{"formula": "a free-standing (111) film of 3 cation layers cut from monoclinic (P21/c) ZrO2", "case": "with 4 H2O taken up on each face per 49 Å² cell", "xc": "r²SCAN+rVV10", "remark": "this method missed its lab check", "γ_surf (mean of both faces, relative to the crystal and free H2O at 0 K) [J/m²]": -0.17, "mean H2O uptake energy per molecule, relative to the adsorbate-free film (negative if downhill) [eV]": -1.321}